* amorphous InGaZnO4, In atom (bonded to 5 O and 1 H; to 6 O without the defect; 1.90 Å from the defect) at an O vacancy holding two H (charge 0; as two H on metals; the missing O was bonded to 3 In and 1 Zn; nearest metals Zn at 1.9 Å, In at 2.2 Å, In at 2.2 Å, In at 2.3 Å and Zn at 3.0 Å): DFT (r2SCAN) (remark: such values missed their lab check, which had only other elements; a learned potential made the glass) C_Q(¹¹⁵In) -141 MHz, electric-field-gradient (EFG) asymmetry η 0.88